Simulation summary

When a neutral N vacancy (next to 2 Mo and 4 W) in WMoN2 (space group Pmc21) (32-atom cell) is calculated with r²SCAN, the N(E) within ~0.4 eV of EF is 0.372 states/eV per atom.
When Cr replacing Fe (CrFe) in hexagonal BaFe2Al9 (space group P6/mmm) (1 out of 4) is calculated with r²SCAN (remark: doubtful), the N(E) within ~0.4 eV of EF is 0.371 states/eV per atom, the spin polarization near the Fermi level is -24.25 %, the M_tot per cell is 3.983 Bohr magnetons and the highest spin magnetic moment among all atomic sites is 2.548 Bohr magnetons.
We ran PW91 on a neutral Ta interstitial (Ta_i) in trigonal TaNbC (space group P3m1) (cell size N_atoms = 27) and found that its N(E) within ~0.4 eV of EF is 0.405 states/eV per atom.
When orthorhombic CoNi2PdSi8 (space group Pmm2) is calculated with GGA-PBEsol, the N(E) within ~0.4 eV of EF is 0.227 states/eV per atom and the mixing enthalpy with respect to Pmmm CoNi3Si8 and Pmmm CoPd3Si8 is 11.95 meV per atom.
We ran GGA-PBE on Ga replacing Al (GaAl) (next to 6 Al, 6 Ni and 1 Pt) in rhombohedral PtNi3Al4 (space group R3) (6.25% Ga substitution) (remark: doubtful) and found that its N(E) within ~0.4 eV of EF is 0.274 states/eV per atom.
When Ta replacing Hf (TaHf) (next to 6 C) in cubic Hf4C3N (space group Pm-3m) (1 out of 16) is calculated with GGA-PBEsol, the N(E) within ~0.4 eV of EF is 0.199 states/eV per atom.
When W replacing Re (WRe) in cubic ReO3 (1 out of 8) is calculated with r²SCAN+SOC (remark: doubtful: the k-mesh, or the interpolation on it, may be too coarse), the N(E) within ~0.4 eV of EF is 0.217 states/eV per atom.
We ran GGA-PBE on orthorhombic LaSc2S3 (space group Immm) and found that its N(E) within ~0.4 eV of EF is 0.546 states/eV per atom and its mixing enthalpy with respect to Fm-3m LaS and Fm-3m ScS is 89.19 meV per atom.
We ran r²SCAN on neutral interstitial N (N_i) in orthorhombic CoNi3Si8 (space group Cmmm) (cell size N_atoms = 24) and found that its N(E) within ~0.4 eV of EF is 0.167 states/eV per atom.
We ran GGA-PBE on Ga substituting for Zn in Zn2Al5 (space group C2/m) (under +1.5% of biaxial strain in the (001) plane ({311} on the underlying cubic axes), 1 in 10) and found that its N(E) within ~0.4 eV of EF is 0.371 states/eV per atom.
When trigonal B19GeAl4Sb24 (space group P3m1) is calculated with PBE+D3(BJ), the N(E) within ~0.4 eV of EF is 0.136 states/eV per atom.
When Sn replacing Mg (SnMg) in cubic Mg4Ag3Au (space group Im-3m) (1 out of 16) is calculated with GGA-PBEsol, the N(E) within ~0.4 eV of EF is 0.289 states/eV per atom.
We ran GGA-PBEsol on Br replacing Te (BrTe) (7-fold site) in orthorhombic Rh3Te2 (space group Cmcm) (25% Br substitution) and found that its N(E) within ~0.4 eV of EF is 0.716 states/eV per atom.
We ran LDA on a neutral Nb vacancy in ScNbInC (space group P63mc) (32-atom cell) and found that its N(E) within ~0.4 eV of EF is 0.570 states/eV per atom.
We ran GGA-PBEsol on a neutral missing Ta atom (VTa) in orthorhombic Ta2NbWAl12 (space group Pmmm) (cell size N_atoms = 32) (remark: doubtful: the average over energy may be far from the value at the Fermi level itself, and can even change the other way) and found that its N(E) within ~0.4 eV of EF is 0.284 states/eV per atom.
We ran GGA-PBE on Hf replacing Zr (Hf_Zr) (site 2 of 2) in orthorhombic Zr2VCoH6 (space group Amm2) (1 out of 6) and found that its N(E) within ~0.4 eV of EF is 0.433 states/eV per atom, its spin polarization near the Fermi level is -11.34 %, its M_tot per cell is 3.464 Bohr magnetons and its highest spin magnetic moment among all atomic sites is 0.630 Bohr magnetons.